Simulation summary

ZrSb2 (space group Pnma) by DFT-r2SCAN => enthalpy of formation -0.63 eV/atom
LaNi2Si (space group R-3m) by DFT-r2SCAN => enthalpy of formation -0.66 eV/atom